| formula | symmetry | system | method | result |
|---|---|---|---|---|
| La2TiFeO6 | R-3 | +2% biaxial strain in the (0001) plane | GGA-PBE | density of states within about 0.2 eV of the Fermi level 0.227 states/eV per atom; spin polarisation near the Fermi level -100 %; largest spin moment on one atom 3.373 μB |
| D022 Al3Nb | - | +1.2% axial strain in the [001] direction | GGA-PBEsol | density of states within about 0.2 eV of the Fermi level 0.137 states/eV per atom; energy relative to the unstrained cell 1.765 meV/atom; uniaxial stress, positive in tension 3.180 GPa |
| V2Te3 | R-3, #148 | (0001) biaxial strain, ε = -1% | optB86b-vdW | density of states within about 0.2 eV of the Fermi level 1.065 states/eV per atom; spin polarisation near the Fermi level 81.38 %; largest spin moment on one atom 2.003 μB |
| SnCuAg2 | Pm, #6 | - | optB88-vdW | density of states within about 0.2 eV of the Fermi level 0.271 states/eV per atom |